Calculated properties

Calculations on Mo(C$_6$H$_6$)(CO)$_3$ on O/Mo(110) at an O precoverage of 11.4 atoms/nm² (cell cross-section 1.75 nm^2) with optB88-vdW//rev-vdW-DF2 (remark: the same calculation in rev-vdW-DF2 missed its lab check on clean surfaces; the layer rearranges into a higher form than its reference, and a lower one may exist; it may split as it lands; the layer has a lower arrangement that the search missed) yield a change in adsorption energy relative to the clean surface (positive = weaker binding) of 3.32 eV. With rev-vdW-DF2, we obtain for Rh(Me-amd)(CO)2 adsorbed on Rh(111) precovered with 23.5 B per nm² (1.57 nm² cell, Me-amd: N,N'-dimethylacetamidinate) (remark: this method missed its lab check on clean surfaces; the surface itself rearranges; an adsorbed state may be short-lived; the layer has a lower arrangement that the search missed; the search may have missed a lower arrangement of the layer; it binds differently on the clean surface) a change in adsorption energy relative to the clean surface (positive = weaker binding) of 0.73 eV. Calculations on CHOH adsorbed on the (0001) face of ruthenium already covered with 1.9 cyclopentadienyl ligands per square nanometer (cell cross-section 1.59 nm^2) with r2SCAN+rVV10//rev-vdW-DF2 (remark: the same calculation in rev-vdW-DF2 missed its lab check on clean surfaces; an adsorbed state may be short-lived; the clean surface's cell may differ in width) yield a change in adsorption energy relative to the clean surface (positive = weaker binding) of 0.06 eV. With RPBE//rev-vdW-DF2, we obtain for H adatom on Ir(111) already carrying 5.6 CO species/nm² (cell cross-section 1.61 nm^2) (remark: the same calculation in rev-vdW-DF2 missed its lab check on clean surfaces; the clean surface's cell may differ in width) a change in adsorption energy relative to the clean surface (positive = weaker binding) of 0.08 eV. Calculations on the HCl adsorbate on the Co/Si-terminated CoSi(100) slab with a pre-existing Si adlayer of 16.2 atoms nm⁻² (cell cross-section 1.17 nm^2) with optB88-vdW//rev-vdW-DF2 (remark: the same calculation in rev-vdW-DF2 missed its lab check on clean surfaces; the surface itself rearranges; the layer rearranges into a lower form than its reference; the layer is metastable; it binds differently on the clean surface) yield a change in adsorption energy relative to the clean surface (positive = weaker binding) of -0.40 eV.